hybrid DFT (HSE06) predicts that Na2GaRhSe4 in P2/m (elements: metals) has an energy of the cheapest swap of two unlike atoms of 1.11 eV. DFT (r2SCAN) predicts that ZrTa5C6 in C2/m has a density of 12.99 g/cm³, an energy above competing phases of 1 meV/atom, a cohesive energy of 8.35 eV/atom and a states at Fermi level of 0.30 per eV per atom. DFT (r2SCAN) gives the (11-26) surface of Zr4W5Mo3 in R-3m a surface energy of 2.96 J/m². DFT (r2SCAN) gives LiCuAlBS4 in Pc a magnetic moment of 0.00 μB per atom.